- gas-phase reaction Al(CH3CH(CH3)O)(C2H5)2 → Al(CH3CH(CH3)O)(C2H5) + C2H5: a collision-limit estimate on ωB97M(2)//PBE0-D3(BJ) with Lindemann falloff (remark: not checked against measurements) log10 of the upper limit to the rate constant in s⁻¹ at 300 °C in 100 Pa of N2 -9.3
- gas-phase reaction Mo(N(CH3)2)4 → Mo(N(CH3)2)3(CH3N) + CH3: a collision-limit estimate on ωB97M(2)//PBE0-D3(BJ) with Lindemann falloff (remark: not checked against measurements) log10 of the upper limit to the rate constant in s⁻¹ at 300 °C in 100 Pa of N2 4.1
- gas-phase reaction RuO3 → RuO2 + O: a collision-limit estimate on r²SCAN-D4//PBE0-D3(BJ) with Lindemann falloff (remark: not checked against measurements; the program warned about an electronic state; the products need a change of spin) log10 of the upper limit to the rate constant in s⁻¹ at 300 °C in 100 Pa of N2 -30.2
- gas-phase reaction Al(N(CH3)2)2(MeCp) → AlH(N(CH3)2)2 + cyclo[C(CH2)CHCHCHCH]: transition-state theory on ωB97M(2)//PBE0-D3(BJ) with Lindemann falloff (remark: the same calculation in ωB97M-V missed its lab check on main-group rates; a bond opens before this saddle, over an unknown barrier) log10 of the upper limit to the rate constant in s⁻¹ at 300 °C in 100 Pa of N2 -6.3
- gas-phase reaction CH3N(CH3)CCH → CH3NCCH + CH3: a collision-limit estimate on ωB97M-V//PBE0-D3(BJ) with Lindemann falloff (remark: not checked against measurements) log10 of the upper limit to the rate constant in s⁻¹ at 300 °C in 100 Pa of N2 -6.6
- gas-phase reaction AlH2(acac) → AlH(acac) + H, acac: acetylacetonate: a collision-limit estimate on PBE0-D3(BJ) with Lindemann falloff (remark: not checked against measurements) log10 of the upper limit to the rate constant in s⁻¹ at 300 °C in 100 Pa of N2 -13.5
- gas-phase reaction Al(CH3CH(CH2)CH3)2(Me-amd) → Al(CH3CH(CH2)CH3)2 + Me-amd, Me-amd: N,N'-dimethylacetamidinate: a collision-limit estimate on ωB97M-V//PBE0-D3(BJ) with Lindemann falloff (remark: not checked against measurements) log10 of the upper limit to the rate constant in s⁻¹ at 300 °C in 100 Pa of N2 -26.1
- gas-phase reaction Al(CH3)2Br → Al(CH3)2 + Br: a collision-limit estimate on CCSD(T)//PBE0-D3(BJ) with Lindemann falloff (remark: not checked against measurements) log10 of the upper limit to the rate constant in s⁻¹ at 300 °C in 100 Pa of N2 -24.2
- gas-phase reaction CoI2 → CoI + I: a collision-limit estimate on r²SCAN-D4//PBE0-D3(BJ) with Lindemann falloff (remark: not checked against measurements; spin-orbit coupling is treated only roughly) log10 of the upper limit to the rate constant in s⁻¹ at 300 °C in 100 Pa of N2 -15.7
- gas-phase reaction Ru(acac)3 → Ru(acac)2(CH3) + CH3C(O)CHCO, acac: acetylacetonate: transition-state theory on PBE0-D3(BJ)//ωB97M-V with Lindemann falloff (remark: the same calculation in ωB97M-V missed its lab check on main-group rates; a bond opens before this saddle, over an unknown barrier) log10 of the upper limit to the rate constant in s⁻¹ at 300 °C in 100 Pa of N2 -8.2
- gas-phase reaction WF4 → WF3 + F: a collision-limit estimate on ωB97M-V//PBE0-D3(BJ) with Lindemann falloff (remark: not checked against measurements; the products need a change of spin) log10 of the upper limit to the rate constant in s⁻¹ at 300 °C in 100 Pa of N2 -30.3
- the gas-phase reaction P(CH3)3 → P(CH3)2 + CH3: a collision-limit estimate on PBE0-D3(BJ) with Lindemann falloff (remark: not checked against measurements) log10 of the upper limit to the rate constant in s⁻¹ at 300 °C in 100 Pa of N2 -8.4
- gas-phase reaction IrCl(CO)3 → IrCl(CO)2 + CO: a collision-limit estimate on PBE0-D3(BJ) with Lindemann falloff (remark: not checked against measurements) log10 of the upper limit to the rate constant in s⁻¹ at 300 °C in 100 Pa of N2 2.1
- gas-phase reaction BH2N(C(CH3)(NCH3))(CH3) → BH2N(C(CH3)(N))(CH3) + CH3: a collision-limit estimate on ωB97M-V//PBE0-D3(BJ) with Lindemann falloff (remark: not checked against measurements) log10 of the upper limit to the rate constant in s⁻¹ at 300 °C in 100 Pa of N2 -10.9
- gas-phase reaction CH2CHCHCCH2 → CH2CHCCCH2 + H: a collision-limit estimate on CCSD(T)//PBE0-D3(BJ) with Lindemann falloff (remark: not checked against measurements) log10 of the upper limit to the rate constant in s⁻¹ at 300 °C in 100 Pa of N2 -15.9
- the gas-phase reaction Zr(CH3O)(MeCp)2(CH3) → Zr(MeCp)2(CH3) + CH3O: a collision-limit estimate on ωB97M(2)//PBE0-D3(BJ) with Lindemann falloff (remark: not checked against measurements) log10 of the upper limit to the rate constant in s⁻¹ at 300 °C in 100 Pa of N2 -19.6
- gas-phase reaction RuOF4 → RuF4 + O: a collision-limit estimate on r²SCAN-D4//PBE0-D3(BJ) with Lindemann falloff (remark: not checked against measurements; the products need a change of spin) log10 of the upper limit to the rate constant in s⁻¹ at 300 °C in 100 Pa of N2 -15.8
- gas-phase reaction Cu(acac)2 → Cu(acac)(CH3) + CH3C(O)CHCO, acac: acetylacetonate: transition-state theory on ωB97M-V//PBE0-D3(BJ) with Lindemann falloff (remark: this method missed its lab check on main-group rates; the saddle lies below the separated products; a bond opens before this saddle, over an unknown barrier) log10 of the upper limit to the rate constant in s⁻¹ at 300 °C in 100 Pa of N2 -6.8
- gas-phase reaction SiBr2 → SiBr + Br: a collision-limit estimate on r²SCAN-D4//PBE0-D3(BJ) with Lindemann falloff (remark: not checked against measurements) log10 of the upper limit to the rate constant in s⁻¹ at 300 °C in 100 Pa of N2 -22.8
- gas-phase reaction AlH2(hfac) → AlH2 + hfac, hfac: hexafluoroacetylacetonate: a collision-limit estimate on PBE0-D3(BJ) with Lindemann falloff (remark: not checked against measurements) log10 of the upper limit to the rate constant in s⁻¹ at 300 °C in 100 Pa of N2 -30.8
- gas-phase reaction Al(CH2CHCH2)I2 → AlI2 + CH2CHCH2: a collision-limit estimate on CCSD(T)//PBE0-D3(BJ) with Lindemann falloff (remark: not checked against measurements; the program warned about an electronic state) log10 of the upper limit to the rate constant in s⁻¹ at 300 °C in 100 Pa of N2 -5.6
- the gas-phase reaction CH3C(CH2)NCH2 → CH3CCH2 + CH2N: a collision-limit estimate on r²SCAN-D4//PBE0-D3(BJ) with Lindemann falloff (remark: not checked against measurements) log10 of the upper limit to the rate constant in s⁻¹ at 300 °C in 100 Pa of N2 -10.3
- gas-phase reaction Ni(tmeda)Cl2 → NiCl2 + tmeda, tmeda: tetramethylethylenediamine: a collision-limit estimate on CCSD(T)//PBE0-D3(BJ) with Lindemann falloff (remark: not checked against measurements; the program warned about an electronic state) log10 of the upper limit to the rate constant in s⁻¹ at 300 °C in 100 Pa of N2 -6.0
- gas-phase reaction Al(CH3CH(CH2)CH3)2(hfac) → Al(CH3CH(CH2)CH3)(CH3CHCH2)(hfac) + CH3, hfac: hexafluoroacetylacetonate: a collision-limit estimate on ωB97M-V//PBE0-D3(BJ) with Lindemann falloff (remark: not checked against measurements) log10 of the upper limit to the rate constant in s⁻¹ at 300 °C in 100 Pa of N2 -4.8